zinc-blende CdS, Cd-site Au | DD-RSH-CAM | minimum Au–S interatomic distance in charge state +2 2.32 Å | off-centre displacement of the Au atom at charge +2 1.17 Å | minimum Au–S interatomic distance in charge state 0 2.36 Å | off-centre displacement of the Au atom at charge 0 0.61 Å | minimum Au–S interatomic distance in charge state -1 2.33 Å | off-centre displacement of the Au atom at charge -1 0.98 Å